DFT results

interstitial O near the interface of amorphous SiO2 on amorphous InGaZnO4 (model 2), 6.3 Å into the amorphous InGaZnO4 from interface 2, bonded to 1 Ga + 1 In + 1 Zn at charge +2, bonded to 1 Ga + 1 In + 1 Zn at charge -2 | HSE06 (remark: one site in one model; a metastable level; the defect moves or rebonds away from this site; not converged with the cell's size; its depth differs with its charge; this method missed its lab check) | thermodynamic transition level ε(-1/-2) relative to the valence band maximum of amorphous InGaZnO4: 1.37 eV | thermodynamic transition level (-1/-2), energy below the conduction band minimum of amorphous InGaZnO4: 1.25 eV | thermodynamic transition level ε(-1/-2) relative to the valence band maximum of amorphous SiO2: 2.12 eV | thermodynamic transition level (-1/-2), energy below the conduction band minimum of amorphous SiO2: 5.35 eV
N on O's site near the interface of amorphous Al2O3 on amorphous InGaZnO4, 2.7 Å into the amorphous Al2O3 from interface 1 | HSE06 (remark: one site in one model; one charge is only metastable; includes a wider rearrangement of the stack; an unsure charge correction; its depth differs with its charge; this method missed its lab check) | thermodynamic transition level ε(+4/+3) relative to the valence band maximum of amorphous InGaZnO4: 2.71 eV